With DFT (PBEsol), we obtain for RbMgP3O6 (R3) a bulk modulus of 32 GPa.
Calculations on Rb2NaAuO (P4/mmm, No. 123) with DFT (PBEsol) yield a bulk modulus of 22 GPa.
With MACE-MPA-0 (machine-learned potential), we obtain for KBa2SbO (P4/mmm, No. 123) a bulk modulus of 43 GPa.
Calculations on Hg2Zn3CdSe6 (P1, No. 1) with PET-OMat-S (machine-learned potential) yield a bulk modulus of 48 GPa.
With DFT (PBEsol), we obtain for Fe7Mn (Im-3m, No. 229) a bulk modulus of 240 GPa.
With SevenNet-0 (machine-learned potential), we obtain for SrCaSi (P42/mmc, No. 131) a bulk modulus of 33 GPa.
With PET-OMat-S (machine-learned potential), we obtain for BaLaCa2Pt (P4/mmm, No. 123) a bulk modulus of 28 GPa.
With rVV10, we obtain for ZrTiSnTe6 (P3m1, No. 156) a bulk modulus of 31 GPa.
Calculations on Cs2LiRhCl6 (P-3m1, No. 164) with DFT (PBEsol) yield a bulk modulus of 13 GPa.
Calculations on Sc4Zr2ZnGaC2 (I4/mmm) with PET-MAD-S 1.6 (machine-learned potential) yield a bulk modulus of 120 GPa.
With PET-OMat-S (machine-learned potential), we obtain for ordered In0.2Ga0.8As0.4Sb0.6 (R3m, No. 160) a bulk modulus of 47 GPa.
Calculations on K2AgAuH6 (I4/mmm, No. 139) with PET-MAD-S 1.6 (machine-learned potential) yield a bulk modulus of 23 GPa.
With MACE-MPA-0 (machine-learned potential), we obtain for CdGaAsS (R3m) a bulk modulus of 55 GPa.
Calculations on Y2RhNi (P4/mmm, No. 123) with PET-OMat-S (machine-learned potential) yield a bulk modulus of 92 GPa.
Calculations on YAgSe2 (P3m1, No. 156) with PET-OMAD-S (machine-learned potential) yield a bulk modulus of 60 GPa.
Calculations on InCdBiBr5Cl (P1, No. 1) with PET-OMAD-S (machine-learned potential) yield a bulk modulus of 17 GPa.